DFT results

At the r2SCAN+D3(BJ) level, Cl1 N1 Pb1 Sn1 [R3m] (remark: doubtful) shows a mean Fermi velocity of 4.972 10⁵ m/s.
At the PET-MAD-S 1.6 (machine-learned potential) level, Nb1 Si2 Ti1 [P4/mmm] shows a lowest optical phonon at the zone centre (negative if imaginary) of -71.13 cm⁻¹.
According to GGA-PBEsol, ordered Cd0.5Hg0.5Te [P3m1] (-0.5% uniaxial strain along [11-20]) has a lattice constant a of 4.596 Å, a lattice constant c of 7.532 Å, a density of 6.874 g/cm³, a mean distance to the nearest neighbour of 2.812 Å, a shortest distance from Te to its first shell of neighbours of 2.808 Å and a longest distance from Te to its first shell of neighbours of 2.822 Å.
At the PET-MAD-S 1.6 (machine-learned potential) level, Si-XII (remark: without LO-TO splitting) shows a top optical phonon of 478 cm⁻¹. Experimentally, Si (Fd-3m) has a highest zone-centre phonon of 520 cm⁻¹ (Raman scattering).